Calculated properties

AlN(10-10), with one NH2 on each top Al and one H on each top N, B atom (bonded to 3 Cl, and to N of the surface) of intact adsorbed BCl3, coverage 1.08 per nm² / r²SCAN+rVV10 / shortest B–Cl bond 1.83 angstrom / largest bond length d(B–Cl) 1.87 angstrom / B–N(surf) bond length 1.58 angstrom / height relative to the topmost heavy atom of the surface before adsorption 1.4 angstrom